r2SCAN gives CsLiS (P4/nmm, #129) a magnetic moment of 0.00 μB per atom.

r2SCAN predicts that Cs3AlCl6 (Fm-3m) has a volume per atom of 34.3 Å3/atom.